Calculated properties

[DFT-PBEsol] MgFe2Pd9 (space group No. 139): energy of formation = -0.2 eV/atom